{"formula": "ZnO", "sg": "F-43m", "xc": "rigid-ion Morse (force field)", "highest zone-centre vibration of the computed cell [cm⁻¹]": 667.4}
{"formula": "In3Al2PSb4", "sg": "R3m", "xc": "r²SCAN", "volume [Å³/atom]": 30.9}
{"formula": "Ir2AlGa", "sg": "Fm-3m", "xc": "rSCAN", "density of states within about 0.2 eV of the Fermi level [states/eV per atom]": 0.394, "mean Fermi velocity [10⁵ m/s]": 3.703}
{"formula": "HfCu3S4", "sg": "P-43m", "case": "cell parameters taken from HfAg3S4", "xc": "GGA-PBEsol", "lowest optical phonon at the zone centre (negative if imaginary) [cm⁻¹]": -84.60}